CdP2O6 in C2/c by DFT (PBE) → mean distance between the cadmium site and the 4 closest atoms 2.252 Å
Be3CdO4 in Pm by DFT (PBEsol) → mean distance between the cadmium site and the 4 closest atoms 2.179 Å
ordered Hg0.25Cd0.75S in Cm by DFT (PBE) → mean distance between the cadmium site and the 4 closest atoms 2.571 Å
Ba2CdO3 in C2/c by DFT (PBEsol) → mean distance between the cadmium site and the 4 closest atoms 2.183 Å
Cd6TeS2Se3 in C2 by DFT (PBEsol) → mean distance between the cadmium site and the 4 closest atoms 2.630 Å
ordered CdS0.1Se0.8Te0.1 in Cm by DFT (PBEsol) → mean distance between the cadmium site and the 4 closest atoms 2.645 Å
Sc2InAl3Cd3O12 in Cm by DFT (r2SCAN) → mean distance between the cadmium site and the 4 closest atoms 2.161 Å
ordered CdSe0.5Te0.5 in P2 by DFT (PBEsol) → mean distance between the cadmium site and the 4 closest atoms 2.758 Å
Cd3S2Se in Cm by DFT (r2SCAN) → mean distance between the cadmium site and the 4 closest atoms 2.586 Å
HgCdSnSe2S2 in C2 by DFT (PBEsol) → mean distance between the cadmium site and the 4 closest atoms 2.584 Å
Cd6SeTe5 in Cm by DFT (PBEsol) → mean distance between the cadmium site and the 4 closest atoms 2.784 Å
HgCd5Te6 in Cm by DFT (r2SCAN) → mean distance between the cadmium site and the 4 closest atoms 2.839 Å